Simulation summary

Crystal, Method, Remark, r(Ta···N) of the scissile bond in the transition structure [Å], "Transition-state imaginary-mode wavenumber with immobile slab atoms, sign dropped [cm^-1]", Transition-state net Bader charge of the adsorbate [e], ΔZPE‡ (forward) [eV]
the reaction Ta(NH2)Br3* → TaBr3* + NH2* on N-terminated ε-TaN(10-11), rev-vdW-DF2, an earlier saddle may be higher; further bonds break past the saddle, 3.60, 107, -0.55, -0.04